Relaxed structures from a DFT study of Y on Ga's site at the threading edge (a-type) dislocation in GaN (P63mc)

They can include metastable forms and reference structures, such as a clean host or a free molecule. Learned potentials proposed many of the starting structures, and made any amorphous part.

The defect in the dipole's cell (Ga339N340Y, charge +2), relaxed in r2SCAN:
680
Lattice="27.1054 0 -0.0001 1.511 27.6512 -0.0001 0 0 10.3674" pbc="T T T"
Ga 16.186 1.612 -0.001
Ga 12.815 1.774 0
Ga 26.248 1.753 0
Ga 2.558 1.936 0.001
Ga 9.425 1.948 0.001
Ga 5.997 2.119 0
Ga 4.125 4.727 0.005
Ga 7.865 4.747 0.006
Ga 1.946 7.348 0.002
Ga 10.043 7.403 0.002
Ga 17.971 9.799 0
Ga 21.071 9.761 0
Ga 24.165 9.838 0.001
Ga 14.91 9.941 -0.001
Ga 27.194 10.037 0.001
Ga 11.898 10.133 0.001
Ga 3.008 10.38 -0.001
Ga 8.974 10.424 -0.001
Ga 19.515 12.531 0.002
Ga 22.579 12.546 0.001
Ga 16.493 12.687 0
Ga 13.502 12.897 -0.001
Ga 1.443 13.058 -0.001
Ga 10.53 13.129 -0.001
Ga 4.451 13.275 0.001
Ga 7.518 13.297 0.001
Ga 21.037 15.236 0.003
Ga 18.045 15.41 0.006
Ga 15.076 15.664 0
Ga 26.982 15.765 0
Ga 12.081 15.866 0.001
Ga 2.897 15.978 0.001
Ga 9.05 16.021 0.001
Ga 5.972 16.063 0
Ga 16.726 18.413 0.011
Ga 25.334 18.481 0.001
Ga 13.697 18.607 0.004
Ga 1.28 18.688 0
Ga 4.384 18.801 0
Ga 7.511 18.821 0
Ga 10.624 18.751 0.002
Ga 15.552 21.294 0.005
Ga 9.119 21.547 -0.001
Ga 12.331 21.453 0
Ga 21.022 23.697 0.006
Ga 17.501 23.916 0.002
Ga 24.554 23.918 0.002
Ga 14.131 24.085 0.001
Ga 10.805 24.233 -0.001
Ga 19.339 26.492 0.001
Ga 22.717 26.491 0
Ga 15.928 26.672 0.002
Ga 26.144 26.668 0.001
Ga 12.547 26.845 0.001
Ga 2.451 26.85 -0.001
Ga 9.176 26.995 -0.001
N 17.975 9.807 1.945
N 21.077 9.764 1.944
N 24.174 9.842 1.944
N 14.903 9.951 1.946
N 27.216 10.043 1.944
N 11.874 10.145 1.946
N 3.035 10.379 1.93
N 8.941 10.423 1.93
N 5.987 10.659 1.906
N 19.525 12.544 1.937
N 22.576 12.552 1.936
N 16.503 12.701 1.941
N 25.587 12.753 1.938
N 13.508 12.916 1.944
N 1.432 13.069 1.939
N 10.533 13.139 1.938
N 4.435 13.3 1.931
N 7.526 13.321 1.931
N 21.047 15.252 1.927
N 18.051 15.424 1.937
N 24.028 15.411 1.916
N 15.086 15.687 1.944
N 26.963 15.786 1.943
N 12.089 15.882 1.942
N 2.882 15.995 1.939
N 9.059 16.036 1.939
N 5.969 16.074 1.939
N 19.619 18.062 1.9
N 22.464 18.067 1.902
N 16.713 18.443 1.946
N 13.69 18.623 1.944
N 1.278 18.703 1.943
N 4.384 18.807 1.944
N 7.512 18.826 1.944
N 10.625 18.761 1.944
N 18.612 21.2 1.904
N 23.426 21.153 1.921
N 26.673 21.399 1.91
N 2.715 21.5 1.944
N 5.913 21.56 1.949
N 19.521 1.523 1.964
N 16.191 1.584 1.966
N 22.855 1.566 1.965
N 26.251 1.724 1.964
N 12.811 1.753 1.965
N 2.564 1.916 1.968
N 9.418 1.933 1.969
N 5.995 2.094 1.976
N 17.88 4.272 1.959
N 21.163 4.257 1.958
N 24.472 4.328 1.96
N 14.584 4.37 1.961
N 0.732 4.491 1.964
N 11.237 4.539 1.965
N 4.171 4.712 1.976
N 7.814 4.733 1.978
N 19.522 7 1.952
N 22.734 7.02 1.953
N 16.319 7.069 1.953
N 25.96 7.135 1.955
N 13.114 7.211 1.956
N 2.103 7.355 1.961
N 9.881 7.414 1.962
N 5.213 7.8 1.967
N 6.778 7.813 1.968
N 25.328 18.509 1.961
N 15.5 21.299 1.95
N 9.118 21.544 1.95
N 12.315 21.453 1.951
N 21.029 23.592 1.991
N 17.476 23.916 1.968
N 24.568 23.884 1.97
N 14.123 24.07 1.961
N 27.98 24.104 1.957
N 4.211 24.236 1.957
N 10.804 24.219 1.959
N 7.511 24.278 1.958
N 19.349 26.45 1.973
N 22.712 26.445 1.972
N 26.143 26.632 1.965
N 15.926 26.651 1.965
N 2.453 26.825 1.962
N 12.547 26.823 1.964
N 5.836 26.977 1.965
N 9.179 26.976 1.966
Y 20.38 20.048 2.391
Ga 17.85 0.669 2.592
Ga 21.189 0.664 2.592
Ga 14.464 0.837 2.593
Ga 24.583 0.823 2.592
Ga 0.892 1.008 2.593
Ga 11.081 1.009 2.594
Ga 4.311 1.175 2.592
Ga 7.681 1.176 2.592
Ga 16.217 3.435 2.591
Ga 19.518 3.374 2.591
Ga 22.827 3.415 2.591
Ga 12.88 3.591 2.592
Ga 26.182 3.56 2.592
Ga 2.483 3.751 2.597
Ga 9.499 3.771 2.597
Ga 5.996 3.964 2.598
Ga 17.906 6.116 2.591
Ga 21.132 6.098 2.591
Ga 14.684 6.213 2.591
Ga 24.372 6.167 2.591
Ga 0.528 6.323 2.588
Ga 11.448 6.376 2.587
Ga 3.825 6.527 2.589
Ga 8.169 6.552 2.59
Ga 19.515 8.837 2.593
Ga 16.398 8.91 2.594
Ga 22.648 8.855 2.594
Ga 25.759 8.968 2.595
Ga 13.323 9.055 2.594
Ga 1.702 9.18 2.597
Ga 10.293 9.248 2.596
Ga 4.611 9.561 2.579
Ga 7.379 9.579 2.578
Ga 17.973 11.637 2.594
Ga 21.052 11.587 2.594
Ga 24.135 11.667 2.595
Ga 14.943 11.795 2.593
Ga 27.159 11.882 2.593
Ga 11.947 12 2.592
Ga 3.007 12.206 2.591
Ga 8.975 12.251 2.591
Ga 5.989 12.422 2.59
Ga 22.573 14.349 2.6
Ga 19.499 14.353 2.594
Ga 16.496 14.535 2.592
Ga 25.601 14.57 2.595
Ga 13.525 14.767 2.591
Ga 1.44 14.902 2.592
Ga 10.531 14.974 2.591
Ga 4.447 15.108 2.593
Ga 7.51 15.13 2.593
Ga 21.014 17.011 2.617
Ga 24.045 17.165 2.591
Ga 18.072 17.251 2.594
Ga 15.137 17.535 2.592
Ga 26.947 17.617 2.602
Ga 12.118 17.721 2.591
Ga 2.868 17.817 2.592
Ga 5.957 17.897 2.591
Ga 9.056 17.861 2.591
Ga 17.015 20.27 2.587
Ga 25.292 20.378 2.591
Ga 1.189 20.531 2.589
Ga 13.857 20.455 2.585
Ga 4.336 20.636 2.588
Ga 10.692 20.592 2.587
Ga 7.514 20.655 2.588
Ga 22.924 22.937 2.621
Ga 19.076 22.958 2.611
Ga 15.736 23.123 2.588
Ga 26.354 23.204 2.589
Ga 2.585 23.328 2.587
Ga 12.423 23.284 2.588
Ga 5.875 23.393 2.588
Ga 9.145 23.377 2.588
Ga 21.027 25.532 2.594
Ga 17.578 25.744 2.595
Ga 24.474 25.731 2.591
Ga 14.195 25.904 2.592
Ga 27.9 25.932 2.591
Ga 4.177 26.073 2.59
Ga 7.509 26.118 2.59
Ga 10.834 26.058 2.59
Ga 22.994 19.584 2.821
N 22.19 19.845 4.443
N 17.909 6.122 4.544
N 21.128 6.107 4.544
N 14.701 6.215 4.544
N 24.355 6.176 4.544
N 0.465 6.319 4.54
N 11.513 6.365 4.54
N 3.63 6.503 4.533
N 8.366 6.526 4.534
N 19.514 8.835 4.537
N 16.398 8.9 4.537
N 22.646 8.854 4.537
N 13.33 9.037 4.536
N 25.75 8.961 4.536
N 1.68 9.162 4.535
N 10.316 9.223 4.536
N 4.563 9.558 4.504
N 7.431 9.578 4.505
N 17.965 11.623 4.533
N 21.056 11.585 4.533
N 24.143 11.664 4.533
N 14.929 11.772 4.534
N 27.168 11.87 4.534
N 11.934 11.973 4.536
N 3.012 12.192 4.524
N 8.971 12.237 4.524
N 5.989 12.394 4.511
N 19.497 14.341 4.525
N 22.587 14.363 4.528
N 16.476 14.507 4.53
N 25.6 14.58 4.531
N 13.508 14.74 4.535
N 1.451 14.885 4.531
N 10.517 14.956 4.532
N 4.454 15.09 4.527
N 7.5 15.111 4.527
N 21.027 17.026 4.527
N 18.036 17.204 4.522
N 24.007 17.262 4.518
N 15.121 17.509 4.535
N 26.941 17.604 4.537
N 12.106 17.705 4.537
N 2.866 17.808 4.534
N 9.045 17.85 4.535
N 5.952 17.888 4.534
N 19.692 19.795 4.456
N 16.976 20.265 4.542
N 25.088 20.325 4.531
N 1.131 20.527 4.541
N 13.847 20.452 4.543
N 4.316 20.637 4.541
N 10.684 20.591 4.543
N 7.505 20.658 4.542
N 2.572 23.341 4.55
N 5.869 23.408 4.549
N 9.141 23.393 4.549
N 17.845 0.692 4.559
N 21.194 0.689 4.559
N 14.463 0.862 4.556
N 24.587 0.855 4.555
N 0.893 1.042 4.557
N 11.077 1.041 4.558
N 4.315 1.214 4.562
N 7.673 1.213 4.563
N 19.518 3.39 4.552
N 22.828 3.437 4.552
N 16.215 3.453 4.552
N 12.882 3.61 4.554
N 26.181 3.586 4.553
N 2.48 3.779 4.562
N 9.501 3.795 4.563
N 5.995 4.035 4.578
N 19.155 22.947 4.579
N 22.893 22.956 4.579
N 15.75 23.145 4.558
N 26.329 23.187 4.555
N 12.424 23.301 4.552
N 21.028 25.559 4.568
N 17.587 25.758 4.561
N 24.475 25.76 4.557
N 14.194 25.934 4.556
N 27.894 25.956 4.554
N 4.177 26.102 4.555
N 7.506 26.142 4.554
N 10.828 26.087 4.556
Ga 19.518 1.549 5.183
Ga 16.186 1.612 5.183
Ga 22.857 1.598 5.182
Ga 12.814 1.776 5.184
Ga 26.249 1.755 5.183
Ga 2.56 1.94 5.183
Ga 9.422 1.952 5.184
Ga 5.996 2.118 5.184
Ga 17.88 4.288 5.181
Ga 21.16 4.274 5.181
Ga 24.463 4.347 5.18
Ga 14.591 4.384 5.18
Ga 0.711 4.501 5.181
Ga 11.26 4.543 5.181
Ga 4.133 4.717 5.194
Ga 7.855 4.737 5.195
Ga 19.52 7.006 5.181
Ga 22.719 7.027 5.181
Ga 16.331 7.071 5.18
Ga 25.913 7.138 5.18
Ga 13.161 7.208 5.178
Ga 1.946 7.346 5.182
Ga 10.043 7.402 5.182
Ga 4.798 7.806 5.172
Ga 7.198 7.827 5.174
Ga 17.971 9.799 5.184
Ga 21.072 9.762 5.185
Ga 24.166 9.838 5.186
Ga 14.906 9.937 5.183
Ga 27.198 10.035 5.186
Ga 11.894 10.131 5.184
Ga 3.005 10.389 5.184
Ga 8.978 10.434 5.184
Ga 5.99 10.627 5.183
Ga 19.515 12.532 5.187
Ga 22.578 12.55 5.189
Ga 16.488 12.68 5.184
Ga 25.593 12.747 5.186
Ga 13.498 12.894 5.182
Ga 1.445 13.056 5.184
Ga 10.528 13.129 5.183
Ga 4.449 13.284 5.186
Ga 7.519 13.306 5.185
Ga 21.031 15.247 5.194
Ga 18.031 15.397 5.186
Ga 24.027 15.441 5.195
Ga 15.07 15.66 5.182
Ga 26.986 15.759 5.187
Ga 12.077 15.864 5.184
Ga 2.898 15.98 5.186
Ga 9.049 16.023 5.185
Ga 5.972 16.065 5.185
Ga 19.58 18.07 5.2
Ga 22.421 18.106 5.22
Ga 16.698 18.416 5.178
Ga 25.353 18.47 5.186
Ga 13.682 18.607 5.185
Ga 1.289 18.688 5.188
Ga 4.387 18.802 5.184
Ga 7.51 18.822 5.184
Ga 10.618 18.752 5.185
Ga 18.638 21.142 5.206
Ga 23.348 21.151 5.199
Ga 15.481 21.307 5.185
Ga 26.597 21.364 5.198
Ga 2.697 21.504 5.184
Ga 9.113 21.549 5.183
Ga 12.307 21.457 5.183
Ga 5.907 21.567 5.183
Ga 21.016 23.685 5.201
Ga 17.485 23.924 5.195
Ga 24.568 23.931 5.193
Ga 14.12 24.095 5.185
Ga 27.976 24.124 5.184
Ga 10.8 24.237 5.183
Ga 4.212 24.256 5.182
Ga 7.51 24.293 5.182
Ga 19.338 26.49 5.185
Ga 22.718 26.487 5.184
Ga 15.924 26.676 5.188
Ga 26.147 26.673 5.185
Ga 12.544 26.85 5.185
Ga 2.453 26.855 5.184
Ga 5.84 27 5.183
Ga 9.175 26.998 5.183
N 19.52 1.526 7.148
N 16.19 1.586 7.149
N 22.856 1.569 7.148
N 26.251 1.725 7.147
N 12.812 1.752 7.148
N 17.88 4.274 7.142
N 21.163 4.258 7.142
N 24.472 4.33 7.144
N 14.584 4.37 7.144
N 0.732 4.493 7.149
N 11.237 4.539 7.15
N 19.523 7.003 7.136
N 22.734 7.023 7.136
N 16.319 7.07 7.137
N 25.959 7.138 7.137
N 13.114 7.211 7.138
N 2.101 7.358 7.135
N 9.881 7.415 7.136
N 5.207 7.798 7.119
N 6.784 7.81 7.12
N 17.975 9.809 7.128
N 21.078 9.771 7.128
N 24.173 9.85 7.128
N 14.902 9.95 7.13
N 27.214 10.047 7.128
N 11.873 10.144 7.129
N 3.035 10.377 7.11
N 8.94 10.422 7.11
N 5.987 10.656 7.096
N 19.525 12.553 7.122
N 22.574 12.572 7.121
N 16.501 12.699 7.125
N 25.583 12.768 7.124
N 13.507 12.914 7.127
N 1.435 13.067 7.121
N 10.532 13.138 7.121
N 4.436 13.298 7.116
N 7.526 13.319 7.115
N 21.035 15.283 7.11
N 18.044 15.421 7.12
N 24.022 15.467 7.124
N 15.081 15.683 7.127
N 26.973 15.783 7.127
N 12.086 15.881 7.125
N 2.885 15.993 7.124
N 9.058 16.035 7.123
N 5.969 16.073 7.123
N 19.569 18.106 7.12
N 22.482 18.132 7.122
N 16.685 18.439 7.121
N 25.365 18.497 7.121
N 13.678 18.624 7.128
N 1.288 18.698 7.127
N 4.385 18.806 7.127
N 7.51 18.826 7.128
N 10.62 18.762 7.128
N 18.555 21.161 7.145
N 23.474 21.163 7.13
N 15.462 21.309 7.138
N 26.601 21.349 7.144
N 2.695 21.492 7.134
N 9.111 21.544 7.135
N 12.301 21.455 7.136
N 5.905 21.559 7.135
N 14.122 24.073 7.146
N 27.969 24.09 7.143
N 4.206 24.232 7.142
N 10.802 24.22 7.143
N 7.508 24.277 7.142
N 26.144 26.636 7.149
N 2.449 26.82 7.146
N 12.547 26.823 7.148
N 5.834 26.975 7.149
N 9.178 26.976 7.15
N 2.563 1.914 7.15
N 9.418 1.931 7.151
N 5.995 2.094 7.16
N 4.17 4.709 7.162
N 7.814 4.731 7.163
N 21.03 23.629 7.171
N 17.491 23.896 7.155
N 24.567 23.899 7.154
N 19.347 26.455 7.156
N 22.713 26.453 7.155
N 15.93 26.645 7.151
Ga 19.886 19.938 7.683
Ga 22.13 19.957 7.695
Ga 17.848 0.671 7.775
Ga 21.19 0.668 7.775
Ga 14.467 0.833 7.777
Ga 24.584 0.824 7.776
Ga 0.889 1.004 7.777
Ga 11.082 1.008 7.778
Ga 4.309 1.173 7.777
Ga 7.681 1.175 7.777
Ga 16.216 3.436 7.775
Ga 19.518 3.376 7.775
Ga 22.827 3.417 7.775
Ga 12.881 3.589 7.777
Ga 26.182 3.561 7.777
Ga 2.478 3.745 7.785
Ga 9.502 3.765 7.785
Ga 5.996 3.962 7.792
Ga 17.906 6.117 7.775
Ga 21.133 6.1 7.775
Ga 14.685 6.214 7.775
Ga 24.371 6.169 7.775
Ga 0.524 6.325 7.778
Ga 11.452 6.376 7.778
Ga 3.797 6.512 7.79
Ga 8.196 6.537 7.791
Ga 19.517 8.84 7.777
Ga 16.399 8.911 7.777
Ga 22.648 8.859 7.777
Ga 25.757 8.972 7.78
Ga 13.323 9.055 7.779
Ga 1.698 9.184 7.785
Ga 10.294 9.25 7.785
Ga 4.606 9.574 7.793
Ga 7.384 9.593 7.792
Ga 17.975 11.64 7.777
Ga 21.054 11.597 7.777
Ga 24.131 11.678 7.777
Ga 14.942 11.794 7.777
Ga 27.153 11.89 7.777
Ga 11.947 11.999 7.776
Ga 3.006 12.206 7.78
Ga 8.976 12.252 7.779
Ga 5.989 12.423 7.783
Ga 19.504 14.366 7.778
Ga 22.571 14.383 7.775
Ga 16.492 14.531 7.776
Ga 25.587 14.596 7.773
Ga 13.522 14.764 7.774
Ga 1.44 14.9 7.777
Ga 10.53 14.973 7.775
Ga 4.448 15.106 7.778
Ga 7.509 15.129 7.778
Ga 21.028 17.075 7.76
Ga 18.039 17.24 7.771
Ga 24.019 17.284 7.771
Ga 15.12 17.53 7.774
Ga 26.944 17.619 7.776
Ga 12.11 17.72 7.775
Ga 2.869 17.817 7.776
Ga 5.957 17.896 7.775
Ga 9.053 17.861 7.775
Ga 16.942 20.26 7.774
Ga 25.102 20.314 7.772
Ga 1.144 20.523 7.769
Ga 13.836 20.456 7.775
Ga 4.322 20.634 7.772
Ga 10.684 20.592 7.773
Ga 7.508 20.655 7.773
Ga 19.134 22.929 7.773
Ga 22.912 22.936 7.775
Ga 15.74 23.127 7.772
Ga 26.333 23.173 7.767
Ga 2.576 23.322 7.77
Ga 12.422 23.285 7.772
Ga 5.871 23.391 7.772
Ga 9.143 23.378 7.772
Ga 21.027 25.542 7.774
Ga 17.586 25.73 7.777
Ga 24.475 25.734 7.776
Ga 14.196 25.905 7.776
Ga 27.893 25.922 7.774
Ga 4.174 26.07 7.774
Ga 7.508 26.117 7.774
Ga 10.833 26.058 7.775
N 17.844 0.694 9.743
N 21.194 0.691 9.743
N 14.465 0.859 9.74
N 24.585 0.852 9.739
N 0.89 1.037 9.74
N 11.08 1.035 9.742
N 4.315 1.211 9.746
N 7.674 1.21 9.747
N 19.518 3.391 9.736
N 22.828 3.437 9.736
N 16.215 3.452 9.736
N 12.884 3.607 9.737
N 26.178 3.584 9.737
N 2.474 3.77 9.747
N 9.507 3.786 9.748
N 17.909 6.122 9.728
N 21.127 6.107 9.728
N 14.705 6.215 9.727
N 24.351 6.176 9.727
N 0.454 6.321 9.726
N 11.526 6.367 9.727
N 3.571 6.494 9.712
N 8.428 6.516 9.713
N 19.514 8.835 9.721
N 16.4 8.901 9.721
N 22.644 8.854 9.72
N 13.336 9.04 9.721
N 25.746 8.961 9.719
N 1.669 9.163 9.719
N 10.328 9.224 9.72
N 4.542 9.54 9.695
N 7.451 9.558 9.695
N 17.965 11.624 9.716
N 21.055 11.584 9.716
N 24.144 11.662 9.715
N 14.934 11.778 9.718
N 27.164 11.873 9.717
N 11.939 11.976 9.72
N 3.006 12.193 9.71
N 8.977 12.236 9.71
N 5.989 12.377 9.7
N 19.497 14.341 9.711
N 22.588 14.355 9.706
N 16.488 14.52 9.715
N 25.6 14.585 9.711
N 13.514 14.744 9.719
N 1.446 14.889 9.716
N 10.521 14.958 9.716
N 4.454 15.086 9.712
N 7.5 15.107 9.712
N 21.046 16.996 9.677
N 18.072 17.235 9.7
N 24.004 17.279 9.709
N 15.145 17.517 9.721
N 26.924 17.613 9.725
N 12.117 17.708 9.721
N 2.86 17.808 9.72
N 9.049 17.85 9.72
N 5.951 17.888 9.719
N 17.107 20.248 9.729
N 24.959 20.307 9.736
N 13.892 20.451 9.733
N 28.202 20.522 9.724
N 4.306 20.636 9.725
N 10.699 20.591 9.729
N 7.506 20.657 9.726
N 19.19 22.96 9.738
N 15.77 23.134 9.741
N 26.311 23.185 9.734
N 2.565 23.338 9.733
N 12.432 23.297 9.736
N 5.867 23.406 9.732
N 9.144 23.39 9.733
N 17.593 25.753 9.744
N 24.469 25.754 9.745
N 14.199 25.926 9.741
N 27.89 25.949 9.737
N 4.175 26.099 9.738
N 7.506 26.14 9.738
N 10.83 26.083 9.74
N 5.995 4.031 9.764
N 20.251 19.869 9.834
N 21.82 19.871 9.778
N 22.867 22.95 9.751
N 21.03 25.57 9.755
Ga 4.882 7.72 10.283
Ga 7.115 7.739 10.285
Ga 24.022 15.44 10.35
Ga 22.419 18.093 10.337
Ga 18.771 21.153 10.344
Ga 26.539 21.354 10.328
Ga 19.518 1.55 10.366
Ga 22.857 1.598 10.366
Ga 17.88 4.288 10.364
Ga 21.16 4.274 10.364
Ga 24.462 4.347 10.364
Ga 14.592 4.384 10.364
Ga 0.709 4.503 10.363
Ga 11.262 4.545 10.363
Ga 19.52 7.006 10.364
Ga 22.718 7.027 10.364
Ga 16.332 7.071 10.364
Ga 25.909 7.138 10.363
Ga 13.166 7.209 10.362
Ga 5.99 10.588 10.356
Ga 25.591 12.75 10.366
Ga 19.639 18.053 10.359
Ga 23.235 21.134 10.356
Ga 2.678 21.5 10.36
Ga 5.903 21.565 10.365
Ga 27.966 24.116 10.364
Ga 4.209 24.253 10.365
Ga 7.51 24.291 10.366
Ga 5.839 26.998 10.366
